Calculated properties

r2SCAN+U predicts that As6 Ba2 Cu7 O24 (P$\bar{1}$) (remark: without scattering by spins) has a κ$_{L}$ along a at room temperature (BTE, r2SCAN+U) of 2.18 W m-1 K-1, a b-axis κ$_{L}$ at room temperature from the phonon BTE with r2SCAN+U of 1.65 W m-1 K-1, a c-axis lattice thermal conductivity at room temperature from the Boltzmann transport equation with r2SCAN+U of 2.04 W m-1 K-1, a largest eigenvalue of κ$_{lat}$ (r2SCAN+U, phonon BTE, T = 300 K) of 2.30 W m-1 K-1 and an average κ$_{L}$ at room temperature without isotope scattering (r2SCAN+U, phonon BTE) of 1.96 W m-1 K-1.

r2SCAN+U gives double perovskite Ba$_{2}$NiWO$_{6}$ (remark: without scattering by spins) a κ$_{L}$ along a at room temperature (BTE, r2SCAN+U) of 6.22 W m-1 K-1, a b-axis κ$_{L}$ at room temperature from the phonon BTE with r2SCAN+U of 6.22 W m-1 K-1, a c-axis lattice thermal conductivity at room temperature from the Boltzmann transport equation with r2SCAN+U of 6.22 W m-1 K-1, a largest eigenvalue of κ$_{lat}$ (r2SCAN+U, phonon BTE, T = 300 K) of 6.22 W m-1 K-1 and an average κ$_{L}$ at room temperature without isotope scattering (r2SCAN+U, phonon BTE) of 6.27 W m-1 K-1.